Simulation summary

cubic Gd2AgHg (space group #225) | r²SCAN | avg. Bader vol. (Gd): 19.9 Å3 | avg. Bader vol. (Ag): 28.9 Å3 | avg. Bader vol. (Hg): 32.6 Å3